Computed values

Formula, Space group, System, Functional, Result
MgZn2S2Se (11-20), P3m1, 7.8 Å film, PBEsol+D3(BJ), IP 6.10 eV
K3NaTeSeO6, P3, -, r2SCAN+D3(BJ), electron band mass 1.31 m_e
MgLu (11-20), P-6m2, 9.8 Å film, PBEsol, surface formation energy 0.96 J/m2
Li2Mg, Cmcm, -, SevenNet-l3i5 (machine-learned potential), average volume per atom 20.5 Å³/atom